Computed values

Crystal & Space group & System & Theory & Result \\
\hline
Ni3 Pa3 Sb4 & #220 & non-spin-polarized & r2SCAN+rVV10 & shear modulus 70.4 GPa; Young's modulus 179 GPa \\
Bi1 Se2 Tl1 & #164 & - & r2SCAN+rVV10 & net moment 0.00 μB per atom \\
NaSb(BF4)F3 & P1 & - & PBE & energy of formation -2.67 eV per atom \\
MgReO3 & R3c & - & HSE06 & computed band gap 2.72 eV \\
HfNCl & R-3m & (0001) surface & r2SCAN+D4 & ionization potential 6.87 eV \\
Ca1 Mg1 P2 Se6 & #7 & - & r2SCAN+rVV10 & energy of formation -0.85 eV per atom \\
B2 F11 Na5 & #143 & - & r2SCAN & net moment 0.00 μB per atom \\
As1 Sn1 Te1 & #164 & - & r2SCAN+rVV10 & computed band gap 0.00 eV \\